Computed values

crystal & symmetry & case & functional & remark & calculated band gap Eg [eV] & expt. \\
\hline
Cd3PBrI2 & Pm, No. 6 & - & PBEsol & - & 1.24 & - \\
BeZnGe2N4 & I-4, No. 82 & at 1.5 GPa & BEEF-vdW & - & 2.35 & - \\
hafnon (hafnium silicate) & - & - & PBEsol & - & 5.38 & HfSiO4 (amorphous): band gap 6.0 eV \\
CH4 (methane) & C2/c, No. 15 & at 2 GPa & HISS & - & 10.40 & - \\
ZnSiN2 (zinc silicon nitride) & I-42d, No. 122 & - & DD-RSH-CAM & - & 5.35 & - \\
AgGa & P-6m2 & - & HSE03 & - & 0.00 & - \\
MgHfIrIn & F-43m, No. 216 & - & LDA & - & 0.73 & - \\
Ga2AlAs3 & P31m, No. 157 & - & HISS & - & 1.85 & - \\
WNbCSn & P-6m2, No. 187 & - & HSE06 & - & 0.00 & - \\
WO3 (tungsten trioxide) & P21/c, No. 14 & [001], [010] shear strain component = +1.2% & r2SCAN & doubtful: two programs disagree under PBEsol & 2.21 & unstrained WO3 (monoclinic, P21/c): band gap 2.8 eV \\
AlTlBiAsTe4 & P2/m, No. 10 & - & HISS & doubtful & 0.26 & - \\
HfSi (hafnium monosilicide) & P63/mmc, No. 194 & - & PBEsol & - & 0.00 & - \\
Cd2Si2PSbAs2 & C2 & +2% uniaxial strain along [010] & r²SCAN0 & - & 2.05 & - \\
BaCoSiO6 & P312 & - & HSE12s & not the ground state; doubtful: the run may have ended in a false, metastable or unconverged electronic or spin state & 0.00 & - \\
Zr2ZnSi2 & C2/c & - & HSE06 & - & 0.00 & - \\
CaLu2SbN & P4/mmm & - & PBEsol & - & 0.00 & - \\
BaZn & P4/mmm, No. 123 & same cell size and shape as BaMg & r2SCAN & - & 0.00 & - \\
Cs2Pd2PtSe4 & Fmmm, No. 69 & under biaxial strain of -1.5% in the (010) plane & PBEsol & - & 1.06 & - \\
SrLaPt2As2 & P-3m1 & - & vdW-DF3-opt2 & - & 0.00 & - \\
zinc-blende cadmium selenide & F-43m, No. 216 & +2% equibiaxial strain in (110), other strain components zero & PBEsol & - & 0.34 & unstrained CdSe (zincblende, F-43m): band gap 1.7 eV (300 K) \\
ordered Cs0.5Rb0.5In0.5Ga0.5O2 & I-4, No. 82 & - & DD-r²SCANH+SOC & - & 5.40 & - \\
Ta3Ru & Pm-3n & - & LAK & - & 0.00 & - \\
Pd3Cu2Ge & Cmmm & -1% uniaxial strain along [010] & HSE06 & - & 0.00 & - \\
Ca4Sc2Ga4O13 & I-42m & - & WC & - & 3.37 & - \\